DFT results

gaseous TeHEt, name: ethylhydridotellurium | PBE0-D3(BJ)//ωB97X-D3(BJ) (remark: not checked against measurements) | VIE: 8.19 eV | adiabatic ionization energy: 8.16 eV | adiabatic EA (anion relaxes to weakly associated fragments): 0.03 eV | VDE of the anion (dissociated into weakly bound fragments): 2.10 eV
amorphous indium gallium oxide with an atomic In:Ga ratio of 1:2, In atom (neighbours O at 2.06, 2.07, 2.09, 2.33 and 2.40 Å; nearest metal Ga at 3.06 Å; 2.02 Å from the defect) at an O vacancy (charge +1; the missing O was bonded to 1 In and 2 Ga; nearest metals Ga at 1.8 Å, Ga at 1.9 Å, In at 2.0 Å, Ga at 3.0 Å and Ga at 3.3 Å) | LAK on r2SCAN geometries (remark: not checked against measurements; a learned potential made the glass; the isotropic part lacks core polarization; this form is never the stable one in HSE06) | isotropic hyperfine parameter a for In-115: 712 MHz | principal ¹¹⁵In hyperfine coupling constant of least magnitude: 685 MHz | ¹¹⁵In HFCC (intermediate-magnitude principal component): 689 MHz | principal ¹¹⁵In hyperfine coupling constant of greatest magnitude: 761 MHz
α-GeTe (space group R3m), interstitial Al | r2SCAN+rVV10 (remark: the guest may have taken a host atom's site; this charge state isn't settled) | nearest-neighbor Al-Ge distance (charge state -1): 2.48 angstrom
cubic TaC (space group Fm-3m, #225), randomly distributed Ti_Ta substitutional defects, Ta-site fraction 6%, overall site fraction 2.9/100 | PBEsol | N(EF): 0.30 states/(eV atom)
regular O site near the interface between amorphous InGaZn4O7 and amorphous Al2O3 on top of it, 0.2 Å into the amorphous InGaZn4O7 from interface 2, total charge +1, reaction: O-H → H on another O, sought towards the channel's middle | r2SCAN (remark: one path at one site in one model; only H's modes are counted, with one too many at the saddle; not checked against measurements) | zero-point energy contribution to the forward reaction barrier for hydrogen (¹H): -0.012 eV | zero-point energy contribution to the forward reaction barrier for deuterium: -0.008 eV | ZPE correction to the reverse activation energy (H): -0.019 eV | zero-point energy correction to the reverse barrier for deuterium: -0.014 eV | zero-point energy correction to the reaction energy, with hydrogen: 0.008 eV | ZPE correction to the reaction energy (D): 0.006 eV
Si(100)-(2×1), with one H on each dimer atom, reaction Si-H* + SiH3(NSi2H6) → Si-NSi2H6* + SiH4, 1.18 nm² cell | rev-vdW-DF2//r2SCAN+rVV10 (remark: not checked against measurements) | adsorbed-product state energy with respect to the isolated reactants: -0.34 eV | reaction energy including product desorption, relative to the separated reactants: -0.18 eV | gaseous product desorption energy: 0.15 eV
tetragonal WSi2 (space group I4/mmm, #139), brittle cleavage parallel to the (001) crystallographic plane, C11b phase, cleavage between adjacent Si layers, interlayer spacing 1.32 Å | r2SCAN | energy per unit area to pull the two half-crystals rigidly apart by 0.15 Å: 0.176 J m-2 | energy per unit area to pull the two half-crystals rigidly apart by 0.3 Å: 0.587 J m-2 | energy per unit area to pull the two half-crystals rigidly apart by 0.45 Å: 1.112 J m-2 | energy per unit area to pull the two half-crystals rigidly apart by 0.6 Å: 1.676 J m-2 | energy per unit area to pull the two half-crystals rigidly apart by 0.8 Å: 2.415 J m-2 | energy per unit area to pull the two half-crystals rigidly apart by 1.05 Å: 3.251 J m-2
Si0.5Ge0.5(100)-2×1 with one H saturating the dangling bond of each dimer atom, etch step (*GeH)(*Si)2SiF + HF(g) + H2O(g) → (*Si)2SiF2 + *GeH2 + H2O(g) (HF breaking the Si-Ge dimer bond, with H2O as the proton's relay), 1.22 nm² surface cell, reaction at Si breaking its 2.46 Å bond, initial-state bond distances 1.62 Å (F), 2.35 Å (Si), 2.36 Å (Si) and 2.46 Å (Ge) | RPBE//r2SCAN+rVV10 (remark: not checked against measurements; one random arrangement of the alloy) | co-adsorption energy of the two reactant molecules (negative if bound): -0.34 eV | energy of reaction for infinitely separated reactants and products: -0.94 eV | ΔE (separated reactants → adsorbed products): -0.89 eV | E_des of the gaseous product: -0.05 eV
Ru (0001), bare, (2,4-dimethylpentadienyl)(ethylcyclopentadienyl)ruthenium adsorbed, 1.01 nm² slab cell, gas phase at 10 Pa | transition-state theory on rev-vdW-DF2//r2SCAN+rVV10 (remark: this method missed its lab check on desorption; crowded by its periodic images; the adsorbed molecule has a nearly broken bond) | log10(θ) at adsorption-desorption equilibrium for the intact molecule, 250 °C, reactions ignored: 0.0
gaseous Mo(iPr)F5, name: pentafluoro(isopropyl)molybdenum | ωB97X-D3(BJ) | distance between the central Mo atom and a coordinating C atom: 2.138 angstrom | shortest Mo–F bond length (central atom to ligand): 1.840 angstrom | center-to-ligand d_max(Mo–F): 1.856 angstrom | smallest angle between Mo–C and Mo–F bonds at the same Mo atom: 77 degrees | θ_max(C–Mo–F): 136 degrees | smallest F–Mo–F valence angle: 80 degrees
Si-N bond breaking by H2O (H3PO4-assisted, aqueous, Si3N4 cluster model Si(NH2)3-NHSi(NH2)3), extra explicit waters: 3, etchant: 1 M, mechanism: associative | LC-ωPBE-D3(BJ)/SMD//B3LYP-D4 (remark: this method missed its lab check; the change with temperature is unreliable; probably overstates the barrier, as another protonated group would leave first; ωB97M-V's Si-N barriers are far below those from measured etch rates) | log10 of the Eyring rate constant per bond (s⁻¹) at 80 °C and 1 M etchant: 5.7 | log10 of the Eyring rate constant per bond (s⁻¹) at 160 °C and 1 M etchant: 7.2
a shorted capacitor of polar (Pca21) Hf0.5Zr0.5O2 (001) between CoAl(110) electrodes, 8 cation planes thick, ordered alloy, CsCl-type CoAl strained to fit the film, abrupt single-domain model, polarization counted from cubic fluorite | RPBE on r2SCAN+rVV10 geometries (remark: the same calculation in r2SCAN+rVV10 missed its lab check; the electrode is strained by up to 6.9%; sensitive to spin; includes any change in the interface's bonding) | electron barrier change ΔΦn upon polarization switching (away from the electrode minus toward it): -0.79 eV
sodium–krypton neutral-atom pair in isolation, vs. Ecm, classical scattering on the repulsive part of V(r), lowest state found | scalar-relativistic CCSD(T) (remark: not checked against measurements) | momentum-transport cross section for collisions at 100 eV: 3.34 Å² | momentum-transport cross section for collisions at 300 eV: 1.84 Å² | momentum-transport cross section for collisions at 1000 eV: 0.907 Å² | momentum-transport cross section for collisions at 3000 eV: 0.408 Å²
TiSi2 (space group Fddd), free-standing 1.7 nm thick (001) film, with a the shortest axis and c the longest, 8 atomic layers, with 5.1 F atoms/nm² adsorbed in an ordered layer on the top face, 300 K, current along [100] | r2SCAN (remark: not checked against measurements) | ballistic-limit G/W (chemical potential shift Δμ = -0.2 eV): 11.7 G₀/nm | ballistic-limit G/W (chemical potential shift Δμ = -0.1 eV): 10.7 G₀/nm | ballistic-limit G/W (chemical potential shift Δμ = +0.1 eV): 9.90 G₀/nm | ballistic-limit G/W (chemical potential shift Δμ = +0.2 eV): 10.6 G₀/nm
gas-phase reaction Ru(cymene)(chd) → Ru(cyclo[C(CH3)CHCHC(CHCH3)CHCH])(chd) + CH3, chd: 1,3-cyclohexadiene, cymene: p-cymene | a collision-limit estimate on ωB97M-V//PBE0-D3(BJ) with Lindemann falloff (remark: not checked against measurements) | common logarithm of an upper bound to k in s⁻¹ at 300 °C, N2 bath gas at 100 Pa: -10.9
one added water molecule (whole or as two hydroxyls) in amorphous Ga-Zn oxide (Ga:Zn = 1:5), at a site beside a void where it rests at charge 0 as two hydroxyls, with O bonded to Zn at 2.01 Å, Zn at 2.05 Å, Zn at 2.09 Å, and O bonded to Ga at 1.94 Å, Zn at 2.07 Å, Zn at 2.12 Å | r2SCAN (remark: a learned potential made the glass; not checked against measurements, and a related check on crystals missed; one site in one model; includes a lasting rearrangement of the glass) | E(2 OH) − E(intact molecule): -0.38 eV
anatase TiO2 with 2 Al for Ti and 1 Mo for Ti in 16 formula units, lowest arrangement found, stress-free, space group P-4m2 | r2SCAN+rVV10 (remark: not checked against measurements) | normalized projection of the VBM onto O atoms: 0.96 | Ti-projected weight of the conduction band edge: 0.92
reaction Si2H6* → 2 SiH3* on Si-terminated CoSi2(111) precovered with 1.8 PF3 per nm², supercell area of 1.12 nm² | RPBE//rev-vdW-DF2 (remark: not checked against measurements) | reaction energy with each species adsorbed separately: -1.07 eV
C15 LuIr2, crystal structure from r2SCAN | HSE06 + Boltzmann transport with a constant mean free path (remark: not checked against measurements) | relative resistivity change in a transverse magnetic field (orbital effect, averaged over three axes, B times mean free path of 100 T nm): 4.8 % | relative resistivity change in a transverse magnetic field (orbital effect, averaged over three axes, B times mean free path of 1000 T nm): 87 % | longitudinal orbital MR ratio [ρ(B) − ρ(0)]/ρ(0) at Bℓ = 100 T nm, three-axis mean: 1.4 % | longitudinal orbital MR ratio [ρ(B) − ρ(0)]/ρ(0) at Bℓ = 1000 T nm, three-axis mean: 21 %
a-InGaZnO4 with an OH site density of 6.9 sites/nm², reaction O-H* + Hf(NMe2)4 → O-Hf(NMe2)3* + HNMe2 (Hf(NMe2)4 = tetrakis(dimethylamido)hafnium), surface cell area 1.16 nm² | r2SCAN+rVV10 (remark: this method missed its lab check on barriers; a lower path may exist; one patch of a glass that a learned potential made; the slab has a lower form) | transition-state level, with the zero of energy at the separated reactants: -1.98 eV
gaseous ZrF3(PMe3), name: trifluoro(trimethylphosphine)zirconium | ωB97M-V//ωB97X-D3(BJ) (remark: not checked against measurements; a ground state's spin is unsure) | EA_ad: 0.27 eV
MoC (space group P-6m2), Cu migration by the vacancy mechanism, on C's site, paired with a vacancy of C, rich limits set by the pure elements or spontaneous vacancies, ignoring other compounds | RPBE on r2SCAN geometries (remark: the same calculation in r2SCAN missed its lab check; diffusion in real samples may be far faster) | activation energy of diffusion with equilibrium vacancies, Mo-rich: 2.93 eV | activation energy of diffusion with equilibrium vacancies, C-rich: 3.30 eV
C2H4* → CH2CH* + H* on the Mo/N-terminated β-Mo2N(001) surface | harmonic transition-state theory on optB88-vdW//rev-vdW-DF2 (remark: the same calculation in rev-vdW-DF2 missed its lab check on barriers) | lg(k_fwd/s⁻¹) at 200 °C: 7.8 | lg(k_fwd/s⁻¹) at 300 °C: 8.7 | lg(k_fwd/s⁻¹) at 400 °C: 9.4 | common logarithm of the rate constant of the back reaction in s⁻¹ per site, at 300 °C and unit coverages: 7.6 | base-10 logarithm of the reactive sticking coefficient at 300 °C: 0.0
amorphous HfO2 with 6.7 OH per nm², C6H6 adsorbed, 1.19 nm² cell | transition-state theory on HSE06-D3(BJ)//r2SCAN+rVV10 (remark: not checked against measurements; one patch of a glass that a learned potential made) | Ea(molecular desorption, 250 °C) in the Arrhenius rate law: 0.79 eV | log10 of the first-order rate constant for molecular desorption in s⁻¹ at 150 °C: 5.8 | log10 of the first-order rate constant for molecular desorption in s⁻¹ at 250 °C: 7.6 | log10 of the first-order rate constant for molecular desorption in s⁻¹ at 350 °C: 8.8 | log10 of the first-order rate constant for molecular desorption in s⁻¹ at 450 °C: 9.6